{"formula": "NiLuKO₃", "sg": "Cmcm", "xc": "r2SCAN+U", "minimum nickel–oxygen bond distance d_min [Å]": 1.91, "minimum lutetium–oxygen bond distance d_min [Å]": 2.23, "minimum potassium–oxygen bond distance d_min [Å]": 2.82}
{"formula": "GaAu₉Ag₂", "sg": "P4/mmm", "xc": "r2SCAN", "shortest Au–Au distance [Å]": 2.87, "minimum gold–gallium bond distance d_min [Å]": 2.87, "minimum silver–gold bond distance d_min [Å]": 2.90}
{"formula": "Ti2NH", "sg": "P3m1", "xc": "r2SCAN", "minimum titanium–hydrogen bond distance d_min [Å]": 1.82, "minimum titanium–nitrogen bond distance d_min [Å]": 2.08}
{"formula": "GaCa₂SbSe₅", "sg": "Cmc2₁", "xc": "r2SCAN+rVV10", "minimum gallium–selenium bond distance d_min [Å]": 2.35, "minimum antimony–selenium bond distance d_min [Å]": 2.66, "minimum calcium–selenium bond distance d_min [Å]": 2.98}
{"formula": "PuCr₂Rb₃Se₆", "sg": "C2/m", "xc": "r2SCAN+rVV10", "minimum chromium–selenium bond distance d_min [Å]": 2.61, "minimum plutonium–selenium bond distance d_min [Å]": 2.87, "minimum rubidium–selenium bond distance d_min [Å]": 3.26}
{"formula": "PuScRb₂O₆", "sg": "Fm3̄m", "xc": "r2SCAN", "minimum plutonium–oxygen bond distance d_min [Å]": 2.02, "minimum scandium–oxygen bond distance d_min [Å]": 2.15, "minimum rubidium–oxygen bond distance d_min [Å]": 2.95}
{"formula": "CsSbH₂Cl₈", "sg": "P1̄", "xc": "r2SCAN+rVV10", "minimum hydrogen–chlorine bond distance d_min [Å]": 1.30, "minimum antimony–chlorine bond distance d_min [Å]": 2.38, "minimum cesium–chlorine bond distance d_min [Å]": 3.58}
{"formula": "BaPt6B2", "sg": "P6/mmm", "xc": "r2SCAN", "minimum platinum–boron bond distance d_min [Å]": 2.15, "minimum barium–platinum bond distance d_min [Å]": 3.17}